formula & case & functional & shortest Mn-C distance (center to ligand) [Å] & longest Mn-C distance (center to ligand) [Å] & smallest C-Mn-C angle [degrees] & largest C-Mn-C angle [degrees] & smallest C-Mn-Cp angle [degrees] & largest C-Mn-Cp angle [degrees] \\
\hline
gaseous MnCp(CO)2(CNMe)⁺ & doublet, cation of: dicarbonyl(cyclopentadienyl)(methyl isocyanide)manganese & ωB97X-D3(BJ) & 1.878 & 2.161 & 87 & 94 & 123 & 126 \\